Simulation summary

With RPA+ on HSE06's orbitals, we obtain for beryllium hopping between interstitial positions in zinc blende BN (2+ charge state) (remark: this method missed its lab check) an Em (3D) of 1.97 eV.
Calculations on antimony hopping between interstitial positions in zinc blende CdTe (1+ charge state) with HSE (remark: The search reached its limit of time before it had tried every likely hop, so a lower path is likelier than usual) yield an Em (3D) of 0.55 eV.
With r²SCAN, we obtain for chromium hopping between interstitial positions in polar orthorhombic HfO2 (3+ charge state, unpaired electrons: 3) (remark: this method missed its lab check) an energy barrier to migration along [0 0 1] of 3.29 eV.
With r2SCAN on a learned potential's paths, we obtain for titanium hopping between interstitial positions in hexagonal Al3Ti5Zr (space group P6_3/mcm) (path: the easiest) a migration energy of 0.16 eV.
With RPA+ on HSE06's orbitals, we obtain for Zr migration by the interstitial mechanism in GaP (zinc-blende, charge +1, unpaired electrons: 3) (remark: If the spin changes on the way, to 1 unpaired electrons, the barrier in r2SCAN could be as low as 1.49 eV; If the spin changes on the way, to 1 unpaired electrons, the barrier in HSE06 could be as low as 1.59 eV) an Em (3D) of 2.45 eV.
Calculations on aluminum hopping between interstitial positions in fluorite-type CaF2 (1+ charge state) with r²SCAN (remark: this method missed its lab check) yield an Em (3D) of 1.12 eV.
Calculations on migration of the B(C)–V(C) pair in 4H-CSi (1- charge state) with RPA+ on HSE06's orbitals (remark: this method missed its lab check) yield an E_mig (within the (0 0 1) plane) of 4.17 eV.
Calculations on migration of the C(O)–V(O) pair in corundum Al2O3 (2- charge state) with HSE (remark: At the highest saddle the closed shell isn't the lowest electronic state; this method missed its lab check) yield an Em (3D) of 5.13 eV.